Simulation summary

formula	space group	method	result
C28H26Cu2N6S4	P-1	r²SCAN+rVV10	calculated minimum direct band gap 0.66 eV
TlPb2PuBr8	P2/m	r²SCAN+U	calculated minimum direct band gap 1.87 eV; calculated energy gap including spin-orbit interaction 1.71 eV